Computed values

thermal ALD of NiAl on Al-terminated NiAl(100) from Ni(tmeda)Cl2, then AlH3(N(CH3)3), doses: 10 Pa for 2 s then 100 Pa for 10 s, with 5 s purges, tmeda: tetramethylethylenediamine; a mean-field microkinetic model on rev-vdW-DF2 (worse than guessing on published processes) (remark: this model missed its lab check; growth from the precursor alone may be false; the precursor already loosens a ligand as it lands; the model has no sink for the precursor's carbon, so any that stays limits growth; saturation is unsure, as dense layers rebuild the surface; by-products leave only because the model's crowding weakens their binding; unlimited, CVD-like growth from an endless supply of gas, off the film's composition, with solid C favoured; the amount may depend on the film's assumed reach; the co-reactant alone keeps depositing its own metal); net GPC (Al, 200 °C): 290000 atoms/nm²; net GPC (Ni, 200 °C): 30 atoms/nm²; net GPC (Al, 400 °C): 340000 atoms/nm²; net GPC (Ni, 400 °C): 32 atoms/nm²